Simulation summary

Within r2SCAN, CaIr₂Si₂ (I4/mmm) is found to have an E_f of -1.02 eV per atom.
Within HSE06, Ga₂Sb₂Te₅ (R3m) is found to have a theoretical lowest direct bandgap of 0.74 eV.
Ti₂Pd₃Pt₃ (P6₃/mmc) (wavelength: 633, thickness: 10) was studied in r2SCAN, where its second-highest principal plasma energy divided by the highest equals 1, its R at 633 nm equals 64 %, its localised surface plasmon Q factor (−ε1/ε2) for 633 nm light equals 0.00, its L* value equals 85, its a* (CIE 1976 L*a*b*) equals -1 and its yellowness (b*) equals 2.
Within rev-vdW-DF2, CaPbSe₂ (R3̄m) is found to have a magnetization M of 0.00 Bohr magnetons per atom.
Within r2SCAN, KTa(PO₄)₂ (R3̄) is found to have a density of 3.84 g/cm3, an energy relative to the most stable decomposition products of 8 meV/atom and a cohesive energy per atom of 5.85 eV per atom.
RbSb(CO₃)F₂ (P1) was studied in r2SCAN, where its density equals 3.47 g/cm3, its energy relative to the most stable decomposition products equals 0 meV/atom and its cohesive energy per atom equals 4.65 eV per atom.
Within G₀W₀@r2SCAN (with r2SCAN's spin-orbit coupling added), Sr₂NF (R3̄m) is found to have a theoretical smallest direct gap from G0W0 with spin-orbit coupling of 2.97 eV and a theoretical energy of the minimum direct gap above Eg in G₀W₀ with SO coupling of 0.08 eV.
K₄PdH₄Te (I4/mmm) was studied in HSE06, where its theoretical electronic band gap equals 2.33 eV.